- Au/GaP(110) interface with an interlayer of 1 atomic layers of AlP: our DFT code (PBE) Schottky barrier to the conduction band 1.66 eV, W_sep 1.81 J m-2, Fermi-level pinning factor S 0.11
- Pt/P/3-layer AlP/Si(110) stack: our DFT code (LDA) Schottky barrier to the conduction band 1.01 eV, base-10 logarithm of the density of mid-gap states 13.31 per eV and cm², W_sep 2.08 J m-2
- Y3Si5/Si junction with Sc-first stacking and 1/3 of plane 1 occupied by Ga at a doping level of 2.5 × 10²⁰/cm³: our DFT code (r²SCAN) Schottky barrier to the conduction band 0.355 eV, depth of EF in the slab's own bands 0.00 eV, common logarithm of the p-contact specific contact resistance -8.56 Ω cm²
- Ti/GaAs(110) interface with an interlayer of 3 atomic layers of MgS: our DFT code (LDA) Schottky barrier to the conduction band 1.27 eV, W_sep 1.50 J m-2
- Pt/Si(110): our DFT code (LDA) Schottky barrier to the conduction band 0.733 eV, W_sep 6.75 J m-2, Fermi-level pinning factor S 0.097; vs experimental value: Pt on Si: Schottky barrier for electrons = 0.9 eV (298 K, n-type, before silicide formation)
- Ti/Si(110) interface with an interlayer of 3 atomic layers of ZnS: our DFT code (PBE) Schottky barrier to the conduction band 0.880 eV, W_sep 0.807 J m-2, Fermi-level pinning factor S 0.18
- Ca/H/3-layer MgS/Si(110) stack: our DFT code (LDA) Schottky barrier to the conduction band 0.612 eV, base-10 logarithm of the density of mid-gap states 12.86 per eV and cm², W_sep 1.51 J m-2
- Ag on 3-plane ZnS on GaP(110): our DFT code (r²SCAN) Schottky barrier to the conduction band 1.53 eV
- type-A CoSi2/Si interface with a doping concentration of 3 × 10²⁰ cm⁻³: VASP (PBE) Schottky barrier to the conduction band 0.147 eV, depth of EF in the slab's own bands 0.00 eV, common logarithm of the p-contact specific contact resistance -8.64 Ω cm²
- type-B NiSi2/Si interface at a doping concentration of 2.4 × 10²⁰ cm⁻³: PBEsol interface lineup with HSE06 bulk band edges including spin-orbit coupling Schottky barrier to the conduction band 0.754 eV
- Pt/GaP(110) interface with an interlayer of P: our DFT code (PBE) Schottky barrier to the conduction band 1.04 eV, base-10 logarithm of the density of mid-gap states 13.87 per eV and cm², W_sep 1.29 J m-2
- Ag/GaP(110) interface with an interlayer of 3 atomic layers of MgS: our DFT code (r²SCAN) Schottky barrier to the conduction band 1.82 eV
- Pd on 1-plane AlP on GaP(110): our DFT code (PBE) Schottky barrier to the conduction band 1.65 eV, base-10 logarithm of the density of mid-gap states 14.20 per eV and cm², W_sep 1.68 J m-2, Fermi-level pinning factor S 0.11
- La/InP(110) interface with an interlayer of 3 atomic layers of MgS: our DFT code (r²SCAN) Schottky barrier to the conduction band -0.367 eV
- Ir on 1-plane BeTe on Si(110): our DFT code (PBE) Schottky barrier to the conduction band 0.760 eV, W_sep 2.01 J m-2, Fermi-level pinning factor S 0.17
- Pt/GaP(110) interface with an interlayer of 2 atomic layers of MgS: our DFT code (LDA) Schottky barrier to the conduction band 2.00 eV, base-10 logarithm of the density of mid-gap states 13.02 per eV and cm², W_sep 1.39 J m-2, Fermi-level pinning factor S 0.26
- Zn/P/2-layer ZnS/Si(110) stack: our DFT code (r²SCAN) Schottky barrier to the conduction band 1.15 eV
- Au on H on 3-plane Si on GaP(110): our DFT code (PBE) Schottky barrier to the conduction band 1.65 eV, base-10 logarithm of the density of mid-gap states 12.27 per eV and cm², W_sep 0.140 J m-2
- Pt contact to GaP(110) via H-capped 2-atomic-layer AlP: our DFT code (r²SCAN) Schottky barrier to the conduction band 1.59 eV
- Au/GaAs(110) interface with an interlayer of 3 atomic layers of AlAs: our DFT code (PBE) Schottky barrier to the conduction band 1.17 eV, base-10 logarithm of the density of mid-gap states 13.18 per eV and cm², W_sep 1.52 J m-2
- Ti–GaP(110) interface: our DFT code (r²SCAN) Schottky barrier to the conduction band 1.40 eV; vs experimental value: Ti on GaP: Schottky barrier for electrons = 1.12 eV (300 K, n-type)
- Au on 1-plane BeTe on InP(110): our DFT code (PBE) Schottky barrier to the conduction band 0.745 eV, W_sep 1.08 J m-2
- Ir/Si(110): our DFT code (LDA) Schottky barrier to the conduction band 0.795 eV, W_sep 6.91 J m-2, Fermi-level pinning factor S 0.097; vs experimental value: Ir on Si: Schottky barrier for electrons = 0.93 eV (n-type; contact is a silicide of the listed metal)
- Ag/GaAs(110) interface with an interlayer of 2 atomic layers of BeTe: our DFT code (LDA) Schottky barrier to the conduction band 1.03 eV, base-10 logarithm of the density of mid-gap states 13.74 per eV and cm², W_sep 1.32 J m-2
- Ca on 2-plane MgS on InP(110): our DFT code (PBE) Schottky barrier to the conduction band 0.159 eV, base-10 logarithm of the density of mid-gap states 13.13 per eV and cm², W_sep 1.09 J m-2
- Ti/InP(110) interface with an interlayer of 2 atomic layers of MgS: our DFT code (r²SCAN) Schottky barrier to the conduction band 0.367 eV
- Rh on 1-plane BeTe on Si(110): our DFT code (LDA) Schottky barrier to the conduction band 0.923 eV, W_sep 2.26 J m-2, Fermi-level pinning factor S 0.14
- Ag/Ge(110): our DFT code (r²SCAN) Schottky barrier to the conduction band 0.850 eV; vs experimental value: Ag on Ge: Schottky barrier for electrons = 0.54 eV (300 K)
- Sc3Si5 on Si, 1/3 P in plane 1, doped to 3 × 10²⁰ cm⁻³: our DFT code (r²SCAN) Schottky barrier to the conduction band -0.135 eV, depth of EF in the slab's own bands 0.13 eV, log₁₀(n-type contact resistivity ρc) -9.48 Ω cm²
- Al/Si(110) interface with an interlayer of 2 atomic layers of GaP: our DFT code (r²SCAN) Schottky barrier to the conduction band 0.836 eV
- Ca/GaP(110) interface with an interlayer of 2 atomic layers of BeTe: our DFT code (LDA) Schottky barrier to the conduction band 1.09 eV, base-10 logarithm of the density of mid-gap states 13.60 per eV and cm², W_sep 1.47 J m-2, Fermi-level pinning factor S 0.31
- Rh/Ge(110) interface with an interlayer of 3 atomic layers of AlP: our DFT code (r²SCAN) Schottky barrier to the conduction band 0.952 eV